Computed values

When triclinic titanium vanadium oxide (TiV₁₅O₂₄) (#1) is calculated with r2SCAN+U, the ratio of bulk to shear moduli (K/G) is 2.36, the longitudinal elastic wave velocity (vl) is 8.36 km/s, the shear sound velocity is 4.35 km/s, the average sound velocity is 4.87 km/s, the θ_Debye is 669 K and the minimal lattice thermal conductivity (k_min) is 2.0 W m⁻¹ K⁻¹.

We ran r2SCAN+rVV10 on AgInTeS (Cc) and found that its ratio of bulk to shear moduli (K/G) is 3.60, its longitudinal elastic wave velocity (vl) is 3.51 km/s, its shear sound velocity is 1.58 km/s, its average sound velocity is 1.79 km/s, its θ_Debye is 174 K and its minimal lattice thermal conductivity (k_min) is 0.40 W m⁻¹ K⁻¹.

When Cr2OSe (P21/m) is calculated with r2SCAN, the ratio of bulk to shear moduli (K/G) is 3.52, the longitudinal elastic wave velocity (vl) is 4.77 km/s, the shear sound velocity is 2.16 km/s, the average sound velocity is 2.44 km/s, the θ_Debye is 292 K and the minimal lattice thermal conductivity (k_min) is 0.82 W m⁻¹ K⁻¹.

When Zr2Mn2Ge2C (I4/mmm) is calculated with r2SCAN (remark: metallic, and in good metals electrons carry most of the heat), the ratio of bulk to shear moduli (K/G) is 1.46, the longitudinal elastic wave velocity (vl) is 5.70 km/s, the shear sound velocity is 3.41 km/s, the average sound velocity is 3.77 km/s, the θ_Debye is 450 K and the minimal lattice thermal conductivity (k_min) is 1.1 W m⁻¹ K⁻¹.

We ran r2SCAN on tetragonal titanium arsenide (Ti₃As) (#86) (remark: metallic, and in good metals electrons carry most of the heat) and found that its ratio of bulk to shear moduli (K/G) is 1.88, its longitudinal elastic wave velocity (vl) is 6.55 km/s, its shear sound velocity is 3.65 km/s, its average sound velocity is 4.07 km/s, its θ_Debye is 476 K and its minimal lattice thermal conductivity (k_min) is 1.2 W m⁻¹ K⁻¹.

When LiCo6Ge6 (P6/mmm) is calculated with r2SCAN (remark: metallic, and in good metals electrons carry most of the heat), the ratio of bulk to shear moduli (K/G) is 1.65, the longitudinal elastic wave velocity (vl) is 6.22 km/s, the shear sound velocity is 3.60 km/s, the average sound velocity is 4.00 km/s, the θ_Debye is 511 K and the minimal lattice thermal conductivity (k_min) is 1.4 W m⁻¹ K⁻¹.

When monoclinic Sr-Pd-Sn compound SrPd₂Sn₂ (#12) is calculated with r2SCAN (remark: metallic, and in good metals electrons carry most of the heat), the ratio of bulk to shear moduli (K/G) is 3.68, the longitudinal elastic wave velocity (vl) is 3.57 km/s, the shear sound velocity is 1.59 km/s, the average sound velocity is 1.80 km/s, the θ_Debye is 186 K and the minimal lattice thermal conductivity (k_min) is 0.45 W m⁻¹ K⁻¹.

When rhombohedral Pt-Cu compound Pt₄Cu₃ (#146) is calculated with r2SCAN (remark: metallic, and in good metals electrons carry most of the heat), the ratio of bulk to shear moduli (K/G) is 3.51, the longitudinal elastic wave velocity (vl) is 4.29 km/s, the shear sound velocity is 1.95 km/s, the average sound velocity is 2.20 km/s, the θ_Debye is 272 K and the minimal lattice thermal conductivity (k_min) is 0.79 W m⁻¹ K⁻¹.

When monoclinic Sc₆P₂O (#14) is calculated with r2SCAN (remark: metallic, and in good metals electrons carry most of the heat), the ratio of bulk to shear moduli (K/G) is 1.52, the longitudinal elastic wave velocity (vl) is 7.08 km/s, the shear sound velocity is 4.19 km/s, the average sound velocity is 4.64 km/s, the θ_Debye is 528 K and the minimal lattice thermal conductivity (k_min) is 1.3 W m⁻¹ K⁻¹.

When BaMg2RhIn (P4/mmm) is calculated with r2SCAN (remark: metallic, and in good metals electrons carry most of the heat), the ratio of bulk to shear moduli (K/G) is 1.92, the longitudinal elastic wave velocity (vl) is 4.18 km/s, the shear sound velocity is 2.32 km/s, the average sound velocity is 2.58 km/s, the θ_Debye is 256 K and the minimal lattice thermal conductivity (k_min) is 0.55 W m⁻¹ K⁻¹.

When monoclinic ordered VTe₀.₅Se₁.₅ (#6) is calculated with r2SCAN+rVV10 (remark: metallic, and in good metals electrons carry most of the heat), the ratio of bulk to shear moduli (K/G) is 1.73, the longitudinal elastic wave velocity (vl) is 3.48 km/s, the shear sound velocity is 1.99 km/s, the average sound velocity is 2.21 km/s, the θ_Debye is 236 K and the minimal lattice thermal conductivity (k_min) is 0.53 W m⁻¹ K⁻¹.

We ran r2SCAN on monoclinic platinum copper silicide (PtCu₄Si) (#12) (remark: metallic, and in good metals electrons carry most of the heat) and found that its ratio of bulk to shear moduli (K/G) is 4.14, its longitudinal elastic wave velocity (vl) is 4.75 km/s, its shear sound velocity is 2.03 km/s, its average sound velocity is 2.30 km/s, its θ_Debye is 296 K and its minimal lattice thermal conductivity (k_min) is 0.92 W m⁻¹ K⁻¹.

We ran r2SCAN+rVV10 on triclinic Ga₂HgSe₃S (#1) and found that its ratio of bulk to shear moduli (K/G) is 1.93, its longitudinal elastic wave velocity (vl) is 3.50 km/s, its shear sound velocity is 1.94 km/s, its average sound velocity is 2.16 km/s, its θ_Debye is 221 K and its minimal lattice thermal conductivity (k_min) is 0.48 W m⁻¹ K⁻¹.

When monoclinic La-Ag-Al compound La₃AgAl (#12) is calculated with r2SCAN (remark: metallic, and in good metals electrons carry most of the heat), the ratio of bulk to shear moduli (K/G) is 2.13, the longitudinal elastic wave velocity (vl) is 3.17 km/s, the shear sound velocity is 1.70 km/s, the average sound velocity is 1.90 km/s, the θ_Debye is 183 K and the minimal lattice thermal conductivity (k_min) is 0.38 W m⁻¹ K⁻¹.

When cubic Ti-Co-Cu-In compound TiCoCuIn (#216) is calculated with r2SCAN (remark: metallic, and in good metals electrons carry most of the heat), the ratio of bulk to shear moduli (K/G) is 2.00, the longitudinal elastic wave velocity (vl) is 5.31 km/s, the shear sound velocity is 2.91 km/s, the average sound velocity is 3.24 km/s, the θ_Debye is 395 K and the minimal lattice thermal conductivity (k_min) is 1.0 W m⁻¹ K⁻¹.

When tetragonal Ti-Fe-Pt compound TiFe₂Pt₉ (#123) is calculated with r2SCAN (remark: metallic, and in good metals electrons carry most of the heat), the ratio of bulk to shear moduli (K/G) is 2.45, the longitudinal elastic wave velocity (vl) is 4.66 km/s, the shear sound velocity is 2.39 km/s, the average sound velocity is 2.68 km/s, the θ_Debye is 325 K and the minimal lattice thermal conductivity (k_min) is 0.87 W m⁻¹ K⁻¹.